Simulation summary

HgMgSeTe (11-20) surface (space group R3m), 9.0 Å film
functional: r2SCAN+D4
E_vac − E_CBM: 4.00 eV